DFT results

formula  symmetry  system  functional  remark  average phonon-defect scattering rate at 1 THz [ns⁻¹]  average phonon-defect scattering rate at 1.5 THz [ns⁻¹]  average phonon-defect scattering rate at 2 THz [ns⁻¹]  average phonon-defect scattering rate at 3 THz [ns⁻¹]  average phonon-defect scattering rate at 4 THz [ns⁻¹]  average phonon-defect scattering rate at 6 THz [ns⁻¹]
wurtzite gallium(III) nitride  No. 186  Na<sub>i</sub> defect, [defect] = 1×10²⁰ cm⁻³, q = +1, ignoring scattering from mobile carriers  HSE06 (partly with r²SCAN force constants) + T-matrix and Boltzmann transport  the same calculation in r2SCAN missed its lab check on dopants that give free carriers; the defect's scattering is probably a little low  0.034  0.18  0.60  3.8  42  92